Simulation summary

DFT-PBEsol run on NaCrSe2 in R3m, (11-20) surface, 3.7 Å film finished: maximum spin magnetic moment on a single atom = 2.845 μ_B
DFT (r2SCAN) run on triclinic copper(II) tungstate, Fe_Cu center, 1 of 4 replaced (remark: not the ground state) finished: maximum spin magnetic moment on a single atom = 3.969 μ_B
rVV10 run on SrTlSCl in R3m, N_S center, 1 of 7 replaced (remark: doubtful: differences from other cells or methods may come from unequal k-meshes, smearings or other settings) finished: maximum spin magnetic moment on a single atom = 0.728 μ_B
r2SCAN+rVV10 run on RbTiSe₂ in C2/c finished: maximum spin magnetic moment on a single atom = 0.855 μ_B
hybrid DFT (HSE06) run on Mn₃N(112̄0) in P6̄m2, film thickness 5.1 Å (remark: doubtful: the result may owe much to the strain of another method's geometry) finished: maximum spin magnetic moment on a single atom = 4.230 μ_B
LDA+U run on K₂NaCuF₆ in Fm3̄m (remark: not the ground state) finished: maximum spin magnetic moment on a single atom = 1.119 μ_B
TASK run on HfFe₂Ge(1 1 0) in Fm3̄m, film thickness 16.7 Å (remark: doubtful) finished: maximum spin magnetic moment on a single atom = 2.662 μ_B
DFT (r2SCAN) run on V₃PO₇(112̄0) in R3m, film thickness 12.0 Å finished: maximum spin magnetic moment on a single atom = 1.685 μ_B
hybrid DFT (HSE06) run on KCoCl₃, thin film exposing the (101̄0) face, thickness: approx. 12 Å, indexing: ordered cell, substitution: Na for outermost K finished: maximum spin magnetic moment on a single atom = 2.666 μ_B
DFT (r2SCAN) run on Ba₂OsHO₆ in Cm (remark: not the ground state) finished: maximum spin magnetic moment on a single atom = 0.435 μ_B
DFT-PBEsol run on Ba3UAgS6 in R-3c finished: maximum spin magnetic moment on a single atom = 1.032 μ_B
HISS run on MgSnCoF₆ in P312 finished: maximum spin magnetic moment on a single atom = 2.751 μ_B